compound  symmetry  case  theory  remark  highest zone-center phonon frequency [cm-1]
stannite-type CuZn2GaS4  -  ε_[001] = +1.5%, uniaxial  PBEsol  without LO-TO splitting  350
cubic perovskite LaAlO3  -  +2% equibiaxial strain in (001), other strain components zero  optB86b-vdW  without LO-TO splitting  661
MgSnN2  P3m1  -  r2SCAN+D3(BJ)  without LO-TO splitting  673
ordered Hf0.5Zr0.5Se2  -  isolated sheet, uniaxially strained by +3% along a shortest lattice vector, transverse dimensions unchanged  LDA  without LO-TO splitting  239